DFT results

r²SCAN+rVV10 gives rocksalt lead(II) selenide in Fm-3m, #225 a states at Fermi level with spin-orbit coupling of 0.00 per eV per atom.
DFT-r2SCAN gives VIr3Ga2 in P4/mmm, #123 a states at Fermi level with spin-orbit coupling of 0.38 per eV per atom.
DFT-r2SCAN predicts that ScTa6Sn6 in P6/mmm, #191 has a states at Fermi level with spin-orbit coupling of 0.16 per eV per atom.
DFT-r2SCAN gives CrPt6Ga in P4/mmm, #123 a states at Fermi level with spin-orbit coupling of 1.10 per eV per atom.
DFT-r2SCAN predicts that CaAu3Ga2 in C2/m, #12 has a states at Fermi level with spin-orbit coupling of 0.31 per eV per atom.
DFT-r2SCAN predicts that MgAu14Zn in P4/mmm has a states at Fermi level with spin-orbit coupling of 0.31 per eV per atom.
DFT-r2SCAN gives Pd7Sn3 in C2/m, #12 a states at Fermi level with spin-orbit coupling of 0.45 per eV per atom.
DFT-r2SCAN predicts that Sr2CaPt4Ge3 in P-4m2 has a states at Fermi level with spin-orbit coupling of 0.52 per eV per atom.